With r2SCAN, we obtain for Ba1 Pt1 (10-10) (space group P63/mmc) (outermost layer Ba, subsurface 2 Pt) a vacuum work function of 1.79 eV.

With HSE06, we obtain for tantalum substituting for tungsten in 2H-WS2 (remark: shallow levels aren't counted) a most favorable charge state for all E_F from VBM to CBM of -1 e.

With HSE06, we obtain for a phosphorus interstitial defect in h-BN (space group P63/mmc) a no-phonon line energy for hole trapping by the defect in charge state -1 of 2.79 eV, a lattice relaxation energy for hole capture by the -1 charge state of 0.70 eV, a mean phonon energy of the q → q + 1 hole-capture transition with q = -1 of 100 meV, a Huang–Rhys factor (lower bound) for hole capture in the -1 charge state of 6.9, a classical barrier for nonradiative hole capture in charge state -1 of 1.58 eV and a PL band maximum ħω_max for radiative capture of a VBM hole in charge state -1 of 2.10 eV.

Calculations on Si on Ga's site in Ca2BiGaO6 (space group P21/c) with r²SCAN with HSE06 band edges (remark: further charges may be stable) yield a (+/0) charge transition level below the CBM of 0.02 eV.

Calculations on the (21-2) surface of AgAuTe4 (space group P2/c) (ending in Te over Te and Ag2Au2Te4) with r²SCAN+rVV10 yield a Te surface-atom displacement along the outward normal, referenced to the slab center of -0.61 Å.

Calculations on Ba1 Cu1 La1 S3 (101) (space group Pnma) (outermost layer S, subsurface S, from the bulk band edges) with HSE06 yield an ionization energy of 5.90 eV.

With r²SCAN+rVV10 with HSE06 band edges, we obtain for N on O's site in Sn3O4 (space group P21/c) (site 4e at 0.1 0.2 0.72) (remark: further charges may be stable) a ZPL energy for electron capture by the 0 charge state of 1.59 eV, a relaxation energy for electron capture in charge state 0 of 0.61 eV, an average phonon energy ⟨ħω⟩ for electron trapping at a defect of charge 0 of 47 meV, a Huang–Rhys factor S (lower bound, electron capture, q = 0) of 13.1, a classical energy barrier to non-radiative electron capture by the defect in charge state 0 of 0.39 eV and a vertical emission energy for radiative electron capture by the 0 state of 0.98 eV.

With r²SCAN+rVV10 with HSE06 band edges, we obtain for Al on Si's site in Cu2CdSiTe2Se2 (space group Fmm2) a (0/-) charge transition level above the VBM of 0.04 eV and a (0/-) charge transition level below the CBM of 1.14 eV.

Calculations on Cu2 O5 S2 Sc2 Sr3 (101) (space group I4/mmm) (outermost layer half a layer of Sr, subsurface O, from the bulk band edges) with r2SCAN yield an ionization energy of 3.11 eV.

Calculations on Au1 F6 Pd2 (space group C2/m) with r²SCAN+rVV10 yield an interlayer spacing in the crystal of 3.05 Å and a shortest interlayer contact of 2.85 Å.

Calculations on interstitial Cu in BaCO3 (space group Pmmn) with r²SCAN with HSE06 band edges (remark: further charges may be stable) yield a (2+/+) charge transition level above the VBM of 1.09 eV, a (2+/+) charge transition level below the CBM of 5.38 eV, a (+/-) charge transition level above the VBM of 4.41 eV and a (+/-) charge transition level below the CBM of 2.06 eV.

Calculations on interstitial Li in InBr3 (space group R-3) (in the growth that favours it most) with r²SCAN+rVV10 with HSE06 band edges (remark: further charges may be stable) yield an E_form (E_F at midgap) of -0.60 eV.